First-principles data

Within harmonic transition-state theory on RPBE//rev-vdW-DF2, the reaction CH3CH(CH3)OH* → CH3CH(CH2)OH* + H* on Ru(0001) is found to have a base-10 logarithm of the forward reaction rate constant in s⁻¹ at 200 °C of 4.4, a base-10 logarithm of the forward reaction rate constant in s⁻¹ at 300 °C of 5.7, a base-10 logarithm of the forward reaction rate constant in s⁻¹ at 400 °C of 6.7, a base-10 logarithm of the per-site reverse rate constant in s⁻¹ at 300 °C and unit coverages of 6.8 and a log₁₀ of the surface reaction probability per collision from the gas phase at 300 °C of -11.0.
the decomposition of surface-bound MoO2F to surface-bound MoOF and oxygen adatom on Mo(321) was studied in harmonic transition-state theory on optB88-vdW//rev-vdW-DF2 (remark: the same calculation in rev-vdW-DF2 missed its lab check on barriers), where its base-10 logarithm of the forward reaction rate constant in s⁻¹ at 200 °C equals 6.2, its base-10 logarithm of the forward reaction rate constant in s⁻¹ at 300 °C equals 7.4, its base-10 logarithm of the forward reaction rate constant in s⁻¹ at 400 °C equals 8.3 and its base-10 logarithm of the per-site reverse rate constant in s⁻¹ at 300 °C and unit coverages equals 4.2.
the decomposition of surface-bound CFO to surface-bound CO and fluorine adatom on Ir(211) was studied in harmonic transition-state theory on rev-vdW-DF2 (remark: this method missed its lab check on barriers; the saddle is mainly another motion than the bond's breaking), where its base-10 logarithm of the forward reaction rate constant in s⁻¹ at 200 °C equals 7.6, its base-10 logarithm of the forward reaction rate constant in s⁻¹ at 300 °C equals 8.6, its base-10 logarithm of the forward reaction rate constant in s⁻¹ at 400 °C equals 9.3 and its base-10 logarithm of the per-site reverse rate constant in s⁻¹ at 300 °C and unit coverages equals -1.4.
Within harmonic transition-state theory on optB88-vdW//rev-vdW-DF2, the reaction CH2CHOH* → CH2COH* + H* on Rh(111) (remark: the same calculation in rev-vdW-DF2 missed its lab check on barriers) is found to have a base-10 logarithm of the forward reaction rate constant in s⁻¹ at 200 °C of 9.4, a base-10 logarithm of the forward reaction rate constant in s⁻¹ at 300 °C of 10.1, a base-10 logarithm of the forward reaction rate constant in s⁻¹ at 400 °C of 10.6, a base-10 logarithm of the per-site reverse rate constant in s⁻¹ at 300 °C and unit coverages of 7.1 and a log₁₀ of the surface reaction probability per collision from the gas phase at 300 °C of 0.0.